Simulation summary

compound & space group & method & remark & result \\
\hline
C$_{30}$H$_{24}$CdN$_{4}$O$_{8}$ & P$\bar{1}$, no. 2 & hybrid DFT (HSE06) & - & calculated E$_{g}$^dir 3.38 eV; calculated band-gap energy (incl. SOC) 3.36 eV \\
RbPmTe$_{2}$ & R$\bar{3}$m, no. 166 & hybrid DFT (HSE06) & 4f levels left out & calculated E$_{g}$^dir 2.73 eV; calculated band-gap energy (incl. SOC) 1.61 eV; calculated direct gap E$_{g}$,dir with spin-orbit coupling included 2.52 eV \\